Task: estimate the r²SCAN+rVV10 result for Na2MgThTe4 [#10].
Answer: centroid of the occupied Te 5p PDOS (E_VBM = 0) -1.56 eV

Q: What does r2SCAN give for Y2RuSn2 [#12]?
A: The Sn 5p orbital occupancy per atom is 2.9 and the occupied Sn 5p band center relative to the Fermi level is -2.60 eV.

Task: estimate the r2SCAN result for Hf3CTe [#63].
Answer: average interband ε₂ between 800 and 2500 nm 41

Q: What does r2SCAN give for Pb3(AsO4)2 [#14]?
A: The mean Bader effective charge Q_B of Pb is 1.49 e, the mean Bader effective charge Q_B of As is 2.78 e and the mean Bader effective charge Q_B of O is -1.25 e.

Q: What does r2SCAN give for NaBaB9O15 [R3c]?
A: The shortest B–O bond length is 1.35 Å, the shortest Na–O bond length is 2.30 Å and the shortest Ba–O bond length is 2.83 Å.

Q: What does r2SCAN give for La3AuO6 [#10]?
A: The mean Bader effective charge Q_B of La is 2.13 e, the mean Bader effective charge Q_B of Au is 1.07 e and the mean Bader effective charge Q_B of O is -1.24 e.

Task: estimate the r2SCAN result for Na2AmS3 [C2/m].
Answer: absolute local spin moment on Am including SOC 5.23 μB, absolute local spin moment on S including SOC 0.20 μB and net spin magnetisation including spin-orbit coupling 4.86 μB per formula unit

Q: What does r²SCAN+rVV10 give for RbCeZnSe3 [Cmcm]?
A: The cell volume per atom is 29.9 Å³ per atom.

Q: What does r²SCAN+rVV10 give for La6Sb2Se3S [#12]?
A: The hyperbolic bandwidth is 0.00 eV and the average interband ε₂ between 800 and 2500 nm is 7.2.

Task: estimate the HSE06 result for K2AgRhF6 [#225].
Answer: calculated electronic band gap 3.75 eV

Q: What does r²SCAN+rVV10 give for recoil-free γ-ray resonance absorption by tin-119 in BaBi2SnS6 [#146]?
A: The δ(Sn) relative to CaSnO3 or SnO2 is 1.14 mm/s, the quadrupole splitting ΔE_Q of Sn is 0.05 mm/s, the V_zz at the Sn nucleus is -0.65 ×10²¹ V/m² and the EFG asymmetry parameter η at the Sn site is 0.00.

Q: What does r2SCAN give for LaYSc2 [#65]?
A: The product of resistivity and electron mean free path along the least favourable axis is 18.0 ×10⁻¹⁶ Ω m².